DFT results

Compound, Space group, Functional, E_f [eV/atom]
ordered Hf1.5Zr0.5O, #74, MACE-MPA-0 (machine-learned potential), -1.82